Simulation summary

Within PBEsol, a sheet of ThTe2I2 [C2/m] (1 layer) is found to have an ionisation energy of 5.50 eV.
Within PBE+D4, GaAlAsBi(11-20) [R3m] (10.5 Å film) is found to have an ionisation energy of 4.43 eV.
An atomically thin sheet of Sn2SSe [Amm2] (4 layers) was studied in LDA (remark: doubtful), where its ionisation energy equals 4.21 eV.
Within LDA, an atomically thin sheet of alpha-magnesium dichloride [R-3m] (3 layers) is found to have an ionisation energy of 8.25 eV.
The (11-20) surface of Zn2SeTe [R3m] (8.4 Å film) was studied in PBE, where its ionisation energy equals 5.45 eV.
Within WC, AgBiAsI(11-20) [P3m1] (8.5 Å film) is found to have an ionisation energy of 5.23 eV.
A (101) film of RbInTe2 (about 8 Å thick, with Cs for the outermost Rb) was studied in rVV10, where its ionisation energy equals 4.47 eV.
Within HSE06@PBE, a (0001)-oriented surface of hexagonal diamond (carbon) (12.5 Å film, hydrogen-capped) is found to have an ionisation energy of 3.74 eV.
Sr2CN2Cl2(100) [C2/m] (9.5 Å film) was studied in revPBE, where its ionisation energy equals 4.45 eV.
Within PBE, chalcopyrite silver indium diselenide(110) (13.1 Å film) is found to have an ionisation energy of 5.54 eV.
Within PBE, the (11-20) surface of GaAlN2 [P3m1] (6.3 Å film) is found to have an ionisation energy of 5.85 eV.
Within vdW-DF-C09, an atomically thin sheet of Zr3TiSe8 [Pmm2] (2 layers) (remark: doubtful) is found to have an ionisation energy of 5.87 eV.